Calculated properties

SrNi2Ga2 (No. 139); r2SCAN+rVV10; electronic density of states near the Fermi level (within about 0.2 eV): 0.705 states/eV per atom
orthorhombic silicon diselenide, Cd-for-Si substitution, 1 in every 12 substituted; r2SCAN+rVV10 (remark: doubtful: it includes the strain energy of another functional's geometry); substitutional energy: 2.40 eV
orthorhombic iron disilicide, Li-for-Fe substitution (site 1 of 2), 1 in every 8 substituted; mBJ; net magnetic moment of the simulation cell (spin only): 0.999 μB; maximum site-projected spin moment: 0.259 μB
HgZnTe2 (No. 186), Ga-for-Zn substitution, 1 in every 8 substituted; PBEsol; substitutional energy: 0.77 eV
CdSnAsSb (No. 9); HISS; calculated maximum gap around the Fermi energy: 0.524 eV; calculated gap between the highest occupied and lowest unoccupied levels: 0.524 eV
In6AlN7 (No. 160), Ga-for-Al substitution, 1 in every 4 substituted; r2SCAN; substitutional energy: 1.60 eV
In4Ga3AlN8 (No. 35), Si-for-In substitution (site 3 of 3), 1 in every 8 substituted; HSE06; calculated maximum gap around the Fermi energy: 1.576 eV; calculated gap between the highest occupied and lowest unoccupied levels: 0.000 eV
(001)-oriented PtCuAl4 surface (No. 12), 21.1 Å slab; r2SCAN+SOC; workfunction: 4.52 eV
Ba3TiSn2O9 (No. 164), Pb-for-Sn substitution, 1 in every 4 substituted; SCAN+rVV10 (remark: doubtful: it includes the strain energy of another functional's geometry); substitutional energy: 3.10 eV
TaSnSe2 (No. 194), neutral vacancy on the Ta sublattice, relative to the pure elements, supercell of 32 atoms; vdW-DF-cx (remark: doubtful: it includes the strain energy of another functional's geometry); E_form: 3.49 eV
CdRh2O4 (Fd-3m), neutral Rh vacancy, 28-atom cell; HSE06 (remark: doubtful: a hybrid seldom loses a moment, so this one has probably kept a false state from its start); calculated maximum gap around the Fermi energy: 1.130 eV; calculated gap between the highest occupied and lowest unoccupied levels: 0.000 eV; net magnetic moment of the simulation cell (spin only): 0.000 μB; maximum site-projected spin moment: 0.040 μB
Sr2Pt2Pd2P3 (I-4m2), (100) surface, 8.3 Å film; PBEsol; workfunction: 3.98 eV
(100)-oriented SrTe2 surface (No. 140), 10.4 Å slab; HSE06; IP: 5.23 eV
Zr5AgSn3 (P63/mcm); PBEsol; electronic density of states near the Fermi level (within about 0.4 eV): 0.722 states/eV per atom; Hill shear modulus: 61.61 GPa; isotropic Young's modulus in the Voigt–Reuss–Hill (VRH) scheme: 157.7 GPa; C11: 216.9 GPa; C12: 89.64 GPa; C13: 60.31 GPa
MgScPtAu (F-43m), (110) surface, 9.2 Å film; r2SCAN+SOC; surface energy γ: 1.19 J/m2
V4GaSiN2 (No. 187), In-for-vanadium substitution (site 1 of 2), 1 in every 16 substituted; PBEsol; substitutional energy: 4.44 eV
NiIn6Bi2 (No. 189); HISS (remark: doubtful); electronic density of states near the Fermi level (within about 0.2 eV): 0.329 states/eV per atom
(101)-oriented Zr2N2O surface (No. 139), 11.3 Å slab; SevenNet-0 (machine-learned potential); surface energy γ: 0.84 J/m2
Sr5Ge3 (No. 140), Si-for-Ge substitution (8-fold site), 1 in every 12 substituted; TASK; electronic density of states near the Fermi level (within about 0.4 eV): 0.239 states/eV per atom
ZrP2O6F2, neutral F vacancy in a sheet, 33-atom cell; TASK (remark: doubtful); EA: 3.40 eV
TaTiW4Re8 (No. 38); r2SCAN; calculated band gap: 0.00 eV
In6N4PAs (No. 156), neutral P-on-In antisite (site 2 of 6), relative to the pure elements, supercell of 36 atoms; r2SCAN; E_form: 1.29 eV
CrB-type ScSi (Cmcm); MS1; electronic density of states near the Fermi level (within about 0.4 eV): 0.482 states/eV per atom
Ga4AlN3P2 (No. 5); PET-OMat-S (machine-learned potential); formation energy from the elements: -0.43 eV atom⁻¹